MoW3 [Immm] by SevenNet-l3i5 (machine-learned potential) -> lowest zone-center optical phonon frequency (negative if imaginary) 104.9 cm-1
Ag2CuSbTe4 [I-42m], uniaxial strain ∥ [100]: +1% by DFT-PBEsol -> lowest zone-center optical phonon frequency (negative if imaginary) 37.31 cm-1
Nb2AlC [R-3m], under biaxial strain of +1.5% in the (0001) plane by DFT-PBEsol -> lowest zone-center optical phonon frequency (negative if imaginary) 171.3 cm-1
In2AlNAs2 [I-4m2], under biaxial strain of -0.5% in the (001) plane by DFT-r2SCAN -> lowest zone-center optical phonon frequency (negative if imaginary) 71.57 cm-1
AuPS2 [Pm], +1% biaxial strain in the (100) plane by rev-vdW-DF2 -> lowest zone-center optical phonon frequency (negative if imaginary) 84.46 cm-1
RbScO2 [I-42d], under 3 GPa pressure by DFT-PBEsol -> lowest zone-center optical phonon frequency (negative if imaginary) 85.69 cm-1, direction-averaged optical dielectric constant 3.381, directionally averaged long-wavelength refractive index 1.839, refractive index difference ne − no -0.054
Sc2FeCuCo4C2 [I4/mmm], under 2 GPa pressure by DFT-PBEsol -> lowest zone-center optical phonon frequency (negative if imaginary) 78.25 cm-1
wurtzite MgSe [P63mc], +2.4% biaxial strain in the (11-20) plane by DFT-r2SCAN -> lowest zone-center optical phonon frequency (negative if imaginary) 60.10 cm-1, Tr(κL)/3 at 300 K 24.72 W m⁻¹ K⁻¹, κL perpendicular to c at 300 K 24.16 W m⁻¹ K⁻¹, phonon thermal conductivity along the c-axis at 300 K 25.84 W m⁻¹ K⁻¹, κl,avg (300 K, no isotope scattering) 27.32 W m⁻¹ K⁻¹
NbS2 (niobium disulfide) [P6_3/mmc] by DFT (LDA) -> lowest zone-center optical phonon frequency (negative if imaginary) 30.51 cm-1
zinc blende mercury telluride, (001) plane strained biaxially by -4.5%, remaining dimensions unchanged by BEEF-vdW -> lowest zone-center optical phonon frequency (negative if imaginary) 110.7 cm-1
FeNi2Cu [P4/mmm] by DFT-PBEsol -> lowest zone-center optical phonon frequency (negative if imaginary) 154.5 cm-1
Sr3PbSe4 [P4/mmm], under biaxial strain of -1% in the (001) plane by DFT-r2SCAN -> lowest zone-center optical phonon frequency (negative if imaginary) 32.81 cm-1, direction-averaged optical dielectric constant 6.923, directionally averaged long-wavelength refractive index 2.631
LuTaP2 [P6_3/mmc] by HISS -> lowest zone-center optical phonon frequency (negative if imaginary) 74.37 cm-1
TaFeRh2 [P4/mmm], on the lattice of TaRuRh2 by DFT-PBEsol -> lowest zone-center optical phonon frequency (negative if imaginary) 122.4 cm-1
VIr2Rh [P4/mmm], under biaxial strain of -2% in the (110) plane by BEEF-vdW -> lowest zone-center optical phonon frequency (negative if imaginary) 110.3 cm-1
Zr4FeNi [P4/mmm] by EAM (force field) -> lowest zone-center optical phonon frequency (negative if imaginary) 92.20 cm-1